Simulation summary

crystal; space group; system; theory; remark; result
CoPt4Zn; P4/mmm; (110) surface, 3.9 Å film; PBEsol+DMFT; -; "max. long-lived d moment (PM state) 1.863 μB; instantaneous d-shell moment (maximum over sites) 2.032 μB"
Ir3Co; P-6m2, no. 187; (11-20) slab, film thickness 8.1 Å; optB88-vdW; doubtful: it includes the strain energy of another functional's geometry; γ_surf 3.44 J/m2
BaCaAg2As2; P-3m1; -; HSE06; -; "calculated widest band gap in the vicinity of the Fermi level 0.512 eV; calculated E_LUMO − E_HOMO 0.512 eV"
BeCd4SSe4; R3m, no. 160; neutral Se vacancy (V(Se)) (site 3 of 4), 40-atom supercell, referenced to the pure elements; PET-OMAD-S (machine-learned potential); -; energy of formation 2.55 eV
ScInGaN3; C2, no. 5; neutral In-on-Ga antisite defect (In(Ga)) (site 2 of 2), periodic cell with 36 atoms; HSE06; -; "calculated widest band gap in the vicinity of the Fermi level 3.056 eV; calculated E_LUMO − E_HOMO 3.056 eV"
ScNi6Si6; P6/mmm, no. 191; -; HSE06; -; "electronic density of states near the Fermi level (within about 0.4 eV) 0.300 states/eV per atom; Voigt–Reuss–Hill shear modulus 89.00 GPa; E_Hill 230.1 GPa; C11 263.2 GPa; C12 134.4 GPa; C13 110.8 GPa"
Cu3Sn; P6_3/mmc, no. 194; (11-20) slab, film thickness 8.2 Å; HSE06; -; work function Φ 4.32 eV
Hf3TaNb2C6; C2/m; (010) surface, 4.8 Å film; rev-vdW-DF2; doubtful: it includes the strain energy of another functional's geometry; γ_surf 3.81 J/m2
Cu2HgSnSeS3; Cm; -; PBEsol; -; calculated electronic band gap 0.00 eV
Zr5In; Cmmm, no. 65; (010) slab, film thickness 20.4 Å; LDA; -; electronic density of states near the Fermi level (within about 0.2 eV) 1.374 states/eV per atom
Sr3Ag8In3; C2/m, no. 12; -; HSE03; -; electronic density of states near the Fermi level (within about 0.4 eV) 0.411 states/eV per atom
Hf2VC3; P-3m1; B substituting for C (next to 3 Hf and 3 V), 1 in 12; MS-PBEl; -; ΔE_sub 0.45 eV
RuN2; Pnnm, no. 58; (100) slab, film thickness 6.1 Å; PBEsol; -; "avg. NN distance rNN 1.491 Å; geometric slab thickness excluding atomic radii 4.796 Å; shortest interatomic distance d_min 1.230 Å"
Mg2SeTe; R3m, no. 160; (11-20) slab, film thickness 19.7 Å; HSE12; -; calculated minimum direct energy gap 3.184 eV
BaLaAu4; -; (11-20) thin film, ~7 Å thick, indexed on the ordered crystal's axes, outermost Au replaced by Pt; r²SCAN; doubtful; electronic density of states near the Fermi level (within about 0.2 eV) 0.363 states/eV per atom
Tl2PtCl4Br2; I4/mmm; (101) surface, 5.7 Å film; r²SCAN; -; electron affinity 5.03 eV